Computed values

Bi_Ta substitutional defect in amorphous Ta50C25N25, unweighted average over sites by RPBE on r²SCAN geometries (remark: not checked against measurements; a learned potential made the glass; only 1 site gave a value; sites were chosen for an easy hop of the host's atom) -> barrier to jump into a neighbouring Ta vacancy 0.09 eV
Ga_Ta substitutional defect in amorphous Ir45Ta55, unweighted average over sites by PBEsol on r²SCAN geometries (remark: not checked against measurements; a learned potential made the glass; some hops end in hardly any well; only 2 sites gave a value; sites were chosen for an easy hop of the host's atom) -> barrier to jump into a neighbouring Ta vacancy 0.10 eV